Mobile electrons in ordered In0.5Ga2.5As2 (space group R3m) was studied in r2SCAN + spin-orbit coupling (remark: The undoped crystal's own electrons and holes change the coefficient by 10 μV/K or more up to 10²¹ per cm³ at 300 K, up to 10²¹ at 600 K and up to 10²¹ at 900 K, and the second set's often at heavier doping and lower temperature too. Those values hang on the overlap, and on giving electrons and holes the same relaxation time. r2SCAN can close a real gap. HSE06 gives these bands no gap), where its Seebeck coefficient at 900 K and a carrier concentration of 1e+18 cm⁻³ equals -9 μV/K, its Seebeck coefficient at 900 K and a carrier concentration of 1e+19 cm⁻³ equals -9 μV/K, its Seebeck coefficient at 900 K and a carrier concentration of 1e+20 cm⁻³ equals -9 μV/K and its Seebeck coefficient at 900 K and a carrier concentration of 1e+21 cm⁻³ equals -7 μV/K.

Within r2SCAN+rVV10, C8H12CoN2O4S (space group Pmc21) (remark: without LO-TO splitting) is found to have a highest-frequency Γ mode without LO–TO splitting of 3499 1/cm.

Within r²SCAN, Hf (space group P63/mmc) is found to have a temperature coefficient of resistance (TCR) at 300 K of 0.34 % per K, a volume resistivity at 77 K of 11 μΩ cm, a 300 K resistivity of a 8 nm line along the most conductive of the three axes of 64 μΩ cm, an electronic mean free path λ at T = 300 K weighted by contribution to the current of 2.2 nm, a Drude lifetime τD at T = 300 K of 4.9 fs and a κel at 300 K from the Wiedemann–Franz relation of 14 W m⁻¹ K⁻¹.

Sr2GaAlS5 (space group Cmc21) was studied in r²SCAN, where its highest polar longitudinal optical phonon frequency equals 449 1/cm.